DFT (r2SCAN) predicts that beta′-MoO3 [#14] has a phonon free energy Fph(50 K) of 75 meV atom⁻¹, a phonon free energy Fph(100 K) of 74 meV atom⁻¹, a phonon free energy Fph(200 K) of 65 meV atom⁻¹, a phonon free energy Fph(298 K) of 50 meV atom⁻¹, a phonon free energy Fph(600 K) of -33 meV atom⁻¹ and a phonon free energy Fph(1000 K) of -196 meV atom⁻¹.

r2SCAN+rVV10 predicts that GeSb2Se4 [R3m] has a phonon free energy Fph(50 K) of 19 meV atom⁻¹, a phonon free energy Fph(100 K) of 12 meV atom⁻¹, a phonon free energy Fph(200 K) of -15 meV atom⁻¹, a phonon free energy Fph(298 K) of -55 meV atom⁻¹, a phonon free energy Fph(600 K) of -221 meV atom⁻¹ and a phonon free energy Fph(1000 K) of -501 meV atom⁻¹.

r2SCAN+U gives SrCrF4 [#140] a phonon free energy Fph(50 K) of 45 meV atom⁻¹, a phonon free energy Fph(100 K) of 43 meV atom⁻¹, a phonon free energy Fph(200 K) of 29 meV atom⁻¹, a phonon free energy Fph(298 K) of 6 meV atom⁻¹, a phonon free energy Fph(600 K) of -106 meV atom⁻¹ and a phonon free energy Fph(1000 K) of -312 meV atom⁻¹.

r2SCAN+rVV10 predicts that Ga2Te2S [Cc] has a phonon free energy Fph(50 K) of 28 meV atom⁻¹, a phonon free energy Fph(100 K) of 23 meV atom⁻¹, a phonon free energy Fph(200 K) of -1 meV atom⁻¹, a phonon free energy Fph(298 K) of -35 meV atom⁻¹, a phonon free energy Fph(600 K) of -183 meV atom⁻¹ and a phonon free energy Fph(1000 K) of -438 meV atom⁻¹.

DFT (r2SCAN) gives InN [F-43m] a phonon free energy Fph(50 K) of 62 meV atom⁻¹, a phonon free energy Fph(100 K) of 59 meV atom⁻¹, a phonon free energy Fph(200 K) of 47 meV atom⁻¹, a phonon free energy Fph(298 K) of 28 meV atom⁻¹, a phonon free energy Fph(600 K) of -68 meV atom⁻¹ and a phonon free energy Fph(1000 K) of -252 meV atom⁻¹.

DFT (r2SCAN) gives Ca2Cu3O5 [#65] a phonon free energy Fph(50 K) of 55 meV atom⁻¹, a phonon free energy Fph(100 K) of 54 meV atom⁻¹, a phonon free energy Fph(200 K) of 43 meV atom⁻¹, a phonon free energy Fph(298 K) of 25 meV atom⁻¹, a phonon free energy Fph(600 K) of -71 meV atom⁻¹ and a phonon free energy Fph(1000 K) of -255 meV atom⁻¹.

r2SCAN+U predicts that MnCrV4O12 [P1] has a phonon free energy Fph(50 K) of 72 meV atom⁻¹, a phonon free energy Fph(100 K) of 71 meV atom⁻¹, a phonon free energy Fph(200 K) of 61 meV atom⁻¹, a phonon free energy Fph(298 K) of 45 meV atom⁻¹, a phonon free energy Fph(600 K) of -41 meV atom⁻¹ and a phonon free energy Fph(1000 K) of -208 meV atom⁻¹.

DFT (r2SCAN) predicts that SrCaZnP2 [Cmc21] has a phonon free energy Fph(50 K) of 33 meV atom⁻¹, a phonon free energy Fph(100 K) of 29 meV atom⁻¹, a phonon free energy Fph(200 K) of 11 meV atom⁻¹, a phonon free energy Fph(298 K) of -18 meV atom⁻¹, a phonon free energy Fph(600 K) of -148 meV atom⁻¹ and a phonon free energy Fph(1000 K) of -380 meV atom⁻¹.